With DFT-r2SCAN, we obtain for Lu2Ni2Sn in Cmmm a heat of formation of -0.60 eV atom⁻¹.
With PBE0, we obtain for BaPb2F6 in P-6 a heat of formation of -2.92 eV atom⁻¹.
Experiment gives HfO2 (phase not stated) a formation enthalpy of -271 kcal/mol (298 K). With DFT-r2SCAN, we obtain for rutile hafnium oxide a heat of formation of -3.76 eV atom⁻¹.
With r2SCAN+rVV10, we obtain for Ce3Cu3Sb4 in I-43d a heat of formation of -0.87 eV atom⁻¹.
Calculations on lacunar spinel GaNb4S8 with DFT-PBE yield a heat of formation of -1.04 eV atom⁻¹.
Calculations on Cs2NbSCl5 in I4mm with DFT-PBE yield a heat of formation of -1.64 eV atom⁻¹.
In the lab, V2O5 (Pmmn) shows a formation enthalpy of -373 kcal/mol (298 K). Calculations on vanadium pentoxide in P2_1/m with r2SCAN+rVV10 yield a heat of formation of -2.48 eV atom⁻¹.
With DFT-r2SCAN, we obtain for Ca2FeAlPO3 in P4/nmm a heat of formation of -2.52 eV atom⁻¹.
Calculations on Li2SrSb2 in I4/mmm with DFT-PBE yield a heat of formation of -0.75 eV atom⁻¹.
With DFT-r2SCAN, we obtain for Th2ReOs3 in Amm2 a heat of formation of -0.23 eV atom⁻¹.
With r2SCAN+rVV10, we obtain for AgBi2Se3Cl in P2_1/m a heat of formation of -0.54 eV atom⁻¹.
With r2SCAN+rVV10, we obtain for AgCd2InSe4 in I-4 a heat of formation of -0.61 eV atom⁻¹.
With DFT-r2SCAN, we obtain for CuNbS3 in Pnma a heat of formation of -0.86 eV atom⁻¹.
With DFT-r2SCAN, we obtain for Hf3Os3Si2As in P-6 a heat of formation of -0.85 eV atom⁻¹.
Calculations on HfReOs in Cmcm with DFT-PBE yield a heat of formation of -0.39 eV atom⁻¹.
In the lab, V3O7 (C2/c) shows a formation enthalpy of -2327.9 kJ/mol (298 K). With r2SCAN+U, we obtain for V3O7 in P21/m a heat of formation of -2.29 eV atom⁻¹.